{"formula": "InGaAsSb", "sg": "P3m1", "case": "(11-20) surface, 4.3 Å film", "xc": "GGA-PBEsol", "nearest-neighbor distance averaged over all atoms [Å]": 2.501, "film thickness (nucleus to nucleus) [Å]": 2.757, "minimum atomic pair distance r_min [Å]": 2.410}
{"formula": "intermetallic BaCa2Sn", "sg": "No. 63", "xc": "PET-OMAD-S (machine-learned potential)", "formation energy per atom [eV atom⁻¹]": -0.49}
{"formula": "LiSnS2", "sg": "R-3m", "case": "(10-10) surface, 6.5 Å film", "xc": "r2SCAN+D3(BJ)-ATM", "DOS within ~0.2 eV of E_F [states/eV per atom]": 0.193}
{"formula": "chalcopyrite AlAgTe2", "case": "Na substituting for Ag, site fraction 1/8", "xc": "r²SCAN", "ΔE_sub [eV]": -1.34}